WTi4CN4 [Imm2, orthorhombic] was studied in PBE, where its near-Fermi-level density of states (DOS, window half-width ≈ 0.2 eV) equals 0.451 states/eV per atom.
NbTiSr2O6 [I4/m, tetragonal] (+1% uniaxial deformation along [100]) was studied in MACE-MPA-0 (machine-learned potential), where its E_strain equals 0.831 meV per atom and its stress along the uniaxial loading direction (positive for tension) equals 2.039 GPa.